gas-phase oxidative addition CoCp(CO) + NH3 → CoH(NH2)Cp(CO) by ωB97X-D3(BJ) → entropy of the singlet transition state relative to the separated reactants at 298 K and 1 bar -166.1 J/(mol K), ZPE contribution to ΔH‡ relative to the separated reactants on the singlet surface 1.4 kJ mol⁻¹
the gas-phase abstraction MoCl4 + CH3 → MoCl3 + CH3Cl by ωB97X-D3(BJ) → activation entropy at 298 K and 1 bar (from separated reactants, quartet path) -116.0 J/(mol K), zero-point contribution to the activation enthalpy (from separated reactants, quartet path) 10.4 kJ/mol
gas-phase CH3CH2I activation by Ru(dmbd)(CO)2 to form the oxidative addition product Ru(C2H5)(dmbd)I(CO)2, dmbd: 2,3-dimethylbutadiene by ωB97X-D3(BJ) → entropy of the singlet transition state relative to the separated reactants at 298 K and 1 bar -198.7 J/(mol K), ZPE contribution to ΔH‡ relative to the separated reactants on the singlet surface 2.3 kJ mol⁻¹
reaction SiH3N(CH3)2(g) + SiH4(g) → Si2H6(g) + HN(CH3)2(g) by ωB97X-D3(BJ) → entropy of the singlet transition state relative to the separated reactants at 298 K and 1 bar -130.9 J/(mol K), ZPE contribution to ΔH‡ relative to the separated reactants on the singlet surface 5.2 kJ mol⁻¹
gas-phase reaction CH3CH2SH + Si(OH)(OSiH3)3 → H2O + Si(OSiH3)3(SCH2CH3), second reactant: a molecular model of a lone silanol; surface modeled: silica by ωB97X-D3(BJ) → entropy of the singlet transition state relative to the separated reactants at 298 K and 1 bar -225.6 J/(mol K), ZPE contribution to ΔH‡ relative to the separated reactants on the singlet surface 3.2 kJ mol⁻¹
the gas-phase reaction SiCl3(CH2CH2CH3) + cyclo[OSiH2OSiH2] → SiCl2(CH2CH2CH3)(OSiH2OSiH2Cl), second reactant: a molecular model of a siloxane ring of two Si; surface modeled: silica by ωB97X-D3(BJ) → entropy of the singlet transition state relative to the separated reactants at 298 K and 1 bar -182.1 J/(mol K), ZPE contribution to ΔH‡ relative to the separated reactants on the singlet surface 3.8 kJ mol⁻¹
gas-phase reaction SiCl(CH3)3 + B(OH)(OSiH3)2 → Si(CH3)3(OB(OSiH3)2) + HCl, second reactant: a molecular model of boron's hydroxyl; surface modeled: silica by ωB97X-D3(BJ) → entropy of the singlet transition state relative to the separated reactants at 298 K and 1 bar -169.7 J/(mol K), ZPE contribution to ΔH‡ relative to the separated reactants on the singlet surface 2.7 kJ mol⁻¹
gas-phase reaction Ru(C6H6) + Si(NH2)4 → RuH(NHSi(NH2)3)(C6H6), second reactant: a molecular model of an amino group; surface modeled: silicon nitride by ωB97X-D3(BJ) (ωB97X-V for some structures) (remark: another of the model's groups binds in the highest saddle, which may lie too low) → activation entropy ΔS‡ at 298 K and 1 bar (triplet pathway, relative to isolated reactants) -137.3 J/(mol K), ΔE_ZPE (triplet TS minus separated reactants) -10.7 kJ mol⁻¹
gas-phase reaction WCl5 + Si(OOH)(OSiH3)3 → W(OOSi(OSiH3)3)Cl4 + HCl, second reactant: a molecular model of a hydroperoxide; surface modeled: silica by ωB97X-D3(BJ) → molar activation entropy from infinitely separated reactants along the doublet reaction path at 1 bar and 298 K -197.5 J/(mol K), ΔZPE‡ (doublet, relative to separated reactants) -11.0 kJ mol⁻¹
gas-phase formation of SiH2ClOCHO and HCl from SiH2Cl2 and HCOOH by protonolysis by ωB97X-D3(BJ) → entropy of the singlet transition state relative to the separated reactants at 298 K and 1 bar -172.3 J/(mol K), ZPE contribution to ΔH‡ relative to the separated reactants on the singlet surface 5.6 kJ mol⁻¹
gas-phase reaction Ru(TMM)(CO)2 + N2H4 → Ru(NH2)2(TMM)(CO)2, tmm: trimethylenemethane by ωB97X-D3(BJ) (remark: spin-contaminated) → entropy of the singlet transition state relative to the separated reactants at 298 K and 1 bar -163.8 J/(mol K), ZPE contribution to ΔH‡ relative to the separated reactants on the singlet surface -9.5 kJ mol⁻¹
gas-phase reaction Al(CH3CH(CH3)O)(CH3)2 + SiH3NHSiH3 → Al(N(SiH3)2)(CH3)2 + CH3CH(CH3)OH, second reactant: a molecular model of an imide bridge; surface modeled: silicon nitride by ωB97X-D3(BJ) → entropy of the singlet transition state relative to the separated reactants at 298 K and 1 bar -215.0 J/(mol K), ZPE contribution to ΔH‡ relative to the separated reactants on the singlet surface -2.0 kJ mol⁻¹